Within r2SCAN, K2MnF6 (Fm-3m) is found to have a mean electron mass of 2.59 m_e.
Within GFN1-xTB (tight binding), Mo₂W₂SSe₇ (Cm) (+1.5% equibiaxial strain in (100), other strain components zero) is found to have a mean electron mass of 0.99 m_e.
Within PBEsol, TaLaBa₂O₆ (C2/m) is found to have a volume of 16.0 Å³/atom.
LiCu₂Lu (Fm-3m) was studied in PET-OMAD-S (machine-learned potential), where its longitudinal speed of sound in a polycrystal equals 3.100 km/s, its transverse speed of sound in a polycrystal equals 0.859 km/s and its elastic Debye temperature equals 115.1 K.
Within PBE, Na₂Tl (P6/mmm) (remark: doubtful) is found to have a density of states within about 0.2 eV of the Fermi level of 0.594 states/eV per atom and a mean Fermi velocity of 4.743 10⁵ m/s.
Mn₉PtFe₂ (P4/mmm) (fixed Fe₂PtNi₉ cell) was studied in PBEsol (remark: doubtful), where its density of states within about 0.4 eV of the Fermi level equals 1.439 states/eV per atom.
Ti4CN (I-4m2) (+1% uniaxial strain along [100]) was studied in PBEsol, where its volume equals 12.8 Å³/atom.
Al₂CaSi₂ (P-3m1) (+3% (0001) biaxial strain) was studied in r2SCAN, where its density of states within about 0.2 eV of the Fermi level equals 0.123 states/eV per atom, its energy relative to the unstrained cell equals 19.07 meV/atom and its mean in-plane stress, positive in tension equals 4.587 GPa.
Within HSE06@PBE, AsCl₃ (butter of arsenic) (P2₁2₁2₁) is found to have a computed smallest direct gap of 5.282 eV.
InSc₂YN₄ (I-4m2) (+2% (001) biaxial strain) was studied in LDA, where its computed smallest direct gap equals 0.657 eV.
Sn₂Rb₂H₅Br (P4/mmm) (pressure: 2 GPa) was studied in PBE (remark: doubtful), where its density of states within about 0.2 eV of the Fermi level equals 0.065 states/eV per atom.
Within PBEsol, GeHfCSn (R3m) is found to have a density of states within about 0.2 eV of the Fermi level of 0.376 states/eV per atom and a mean Fermi velocity of 7.212 10⁵ m/s.